An ordered monolayer of the alcohol C10H5F17O (R-OH → RO* + H*, R = 1H,1H,2H,2H-perfluorodecyl, H* on a surface anion) on bare rutile TiO₂(110) (3.49 molecules per nm², 2 per cell) was studied in rev-vdW-DF2 (remark: this kind of calculation missed its lab check; sensitive to the slab's thickness; such tilts were far too large; protons moved, so the layer isn't quite the equation's product), where its mean tilt angle θ of the tails relative to the surface normal equals 26 deg.